First-principles data

LAK on r2SCAN geometries gives a Ga atom (bonded to 4 O; 1.63 Å from the defect) at an O vacancy (charge 0; the missing O was bonded to 2 Ga and 1 Zn; nearest metals Ga at 1.6 Å, Zn at 1.6 Å, Ga at 1.7 Å, Zn at 3.1 Å and In at 3.3 Å) in glassy InGaZnO4 (remark: such values missed their lab check; a learned potential made the glass) a ⁷¹Ga quadrupole coupling constant (C_Q) of 7.6 MHz.

PBEsol gives wurtzite GaN with 12.5% Zn and 4.17% W on the cation sublattice (zero external stress, random alloy modelled by one Ga40Zn6W2N48 SQS) (remark: not checked against measurements) a static dielectric tensor component ε11 = ε22 at constant strain (3 ∥ c) of 11.55 and a static dielectric constant parallel to c at constant strain, ε∥^S of 13.54.